| Crystal | Case | Functional | Remark | Thermodynamic energy threshold E_thr at 0 K [eV] |
|---|---|---|---|---|
| gas-phase dissociative electron attachment e⁻ + MoF5(SMe) → MoF4(SMe)⁻ + F | - | ωB97M-V//ωB97X-D3(BJ) | not checked against measurements | 0.05 |
| gas-phase dissociative electron attachment e⁻ + RuMeCl2 → RuCl2⁻ + CH3 | - | r2SCAN-D4//ωB97X-D3(BJ) | not checked against measurements | -0.52 |
| gas-phase ion-pair dissociation e⁻ + SiFClBr2 → SiClBr2⁺ + F⁻ + e⁻ | - | PBE0-D3(BJ)//ωB97X-D3(BJ) | not checked against measurements | 10.73 |
| gas-phase dissociative ionization e⁻ + MeCHO → HCO + CH3⁺ + 2 e⁻ | parent molecule: acetaldehyde | B2GP-PLYP-D3(BJ)//ωB97X-D3(BJ) | this method's mean absolute error is over its lab check's limit | 13.25 |